- zinc blende ZnSe, substitutional germanium on the zinc site (GeZn), charge +2, atom: Se with 1 Ge at 2.41 Å and 3 Zn at 2.57 Å, 2.4 Å from the defect: PBEsol ΔSCF on r2SCAN geometries (remark: such values missed their lab check, which had only other elements) ΔEB(Se 3d) relative to the perfect crystal 1.20 eV